La2Os2Ir3B4 (Fmmm); GGA-PBE; ΔHf: -0.6 eV per atom
CuFeCl6 (P2/m); r2SCAN+U; ΔHf: -0.8 eV per atom
barium monoxide (P4/nmm); r²SCAN; ΔHf: -2.5 eV per atom; vs experiment: BaO (NaCl type, Fm-3m): formation enthalpy -553.5 kJ/mol (298 K)
La4Fe3O12 (P2/m); r2SCAN+U; ΔHf: -2.7 eV per atom
Cs2KScCl6 (P2_1/c), no spin; r2SCAN+rVV10; ΔHf: -2.5 eV per atom
FeMo2O6 (P-42_1m); r2SCAN+U; ΔHf: -1.9 eV per atom
GdScF6 (R-3); r2SCAN+rVV10; ΔHf: -4.3 eV per atom
SrNiF6 (R-3m); r²SCAN; ΔHf: -2.7 eV per atom
Cs2LiCr3F12 (R-3m); r2SCAN+U; ΔHf: -3.1 eV per atom
ScBeAl (Cmcm); GGA-PBE; ΔHf: -0.3 eV per atom
Pr2O2Se (P-3m1); r²SCAN; ΔHf: -3.3 eV per atom
ThSbTe (P4/nmm); r²SCAN; ΔHf: -1.2 eV per atom